crystal & space group & method & remark & formation energy referenced to the C2 phases of GeSiO$_{4}$ and GeSnO$_{4}$ [meV/atom] \\
\hline
Ge2SnSiO8 & P1 & DFT (PBEsol) & doubtful: the cell and its end members may not have kept one structure & -1.342 \\